| Compound | Symmetry | Functional | Result |
|---|---|---|---|
| ordered Mg0.5Cd0.5Se | P-4m2 | MACE-MPA-0 (machine-learned potential) | shear modulus (Hill average) 15.30 GPa; Young's modulus (Hill average) 40.99 GPa; elastic constant C11 68.10 GPa; elastic constant C12 23.27 GPa; elastic constant C13 36.79 GPa; elastic constant C33 52.78 GPa |
| Sc4CoAg3 | P4/mmm | PET-OMat-S (machine-learned potential) | shear modulus (Hill average) 32.28 GPa; Young's modulus (Hill average) 86.14 GPa; elastic constant C11 118.7 GPa; elastic constant C12 64.61 GPa; elastic constant C13 75.14 GPa; elastic constant C33 111.8 GPa |
| ordered LaAl0.25Ga0.75O3 | P-1 | PET-OMat-S (machine-learned potential) | shear modulus (Hill average) 82.60 GPa; Young's modulus (Hill average) 211.1 GPa; Poisson's ratio (Hill average) 0.278; longitudinal speed of sound in a polycrystal 6.272 km/s; transverse speed of sound in a polycrystal 3.481 km/s; elastic Debye temperature 504.5 K |
| Zr3Co4Ge2Si2 | Immm | MACE-MPA-0 (machine-learned potential) | shear modulus (Hill average) 104.8 GPa; Young's modulus (Hill average) 264.5 GPa; Poisson's ratio (Hill average) 0.262; longitudinal speed of sound in a polycrystal 6.673 km/s; transverse speed of sound in a polycrystal 3.789 km/s; elastic Debye temperature 512.0 K |